Calculations on AlMn₃Ta₂ in P4/mmm with HSE06 yield a computed energy gap of 0.00 eV.
With evGW0@r²SCAN, we obtain for MoH₃F₃ in R3m (pressurized to 12 GPa) a computed energy gap of 5.47 eV.
With PBEsol, we obtain for RhIrMn₄Si₂ in P-4m2 a computed energy gap of 0.00 eV.
With TM, we obtain for ReBaF₆ in R-3m a computed energy gap of 1.89 eV.